Simulation summary

In2 S2 Te2 Y1 (Cm), constrained to the ScIn<sub>2</sub>Te<sub>2</sub>S<sub>2</sub> lattice / PBEsol / near-Fermi-level density of states (DOS, window half-width ≈ 0.2 eV) 0.321 states/eV per atom
Ni1 Pt2 Zn1 (P4/mmm) / vdW-DF-C09 / near-Fermi-level density of states (DOS, window half-width ≈ 0.2 eV) 1.039 states/eV per atom / average v<sub>F</sub> 3.321 10⁵ m/s / spin polarization P close to the Fermi level -0.56 % / maximum site-projected spin moment 0.246 Bohr magnetons